Computed values

At the DFT (r2SCAN) level, TaPaBaO6 (#188) shows a ρ of 6.91 g/cm3, a ΔE vs. competing phases of 59 meV atom⁻¹ and an E_coh per atom of 7.19 eV/atom. At the r2SCAN+U+rVV10 level, SrMn2O4 (P21/m) shows a ρ of 4.87 g/cm3. At the DFT (r2SCAN) level, yttrium orthoaluminate (#167) shows a ρ of 5.39 g/cm3, a ΔE vs. competing phases of 26 meV atom⁻¹ and an E_coh per atom of 6.86 eV/atom. When YAlO3 (perovskite, Pnma) is measured, the density is 5.37 g/cm³ (single crystal). At the r2SCAN+U level, CoZnK2F6 (#123) shows a ρ of 3.94 g/cm3 and a ΔE vs. competing phases of 1 meV atom⁻¹.